Computed values

[r2SCAN on r2SCAN+rVV10 geometries] Cl-terminated Si(100)-(2×1) (one Cl per dimer atom), I atom (in I3Ti; bonded to Ti; one of 3 alike) of reacted TiI4 (split into ClI3Ti (with Cl from the slab, with no bond to the surface) and I (on Si)), surface coverage 0.85 nm⁻² (remark: other products may be lower): ground-state Bader charge of I = -0.40 e
[DFT-r2SCAN] W (Pm-3n, cubic), I interstitial defect (I_i), lowest-energy site, I coordinated by 9 W, host W pushed off lattice sites: net Bader charge of iodine = -0.68 e, Bader atomic volume of iodine = 18.4 Å3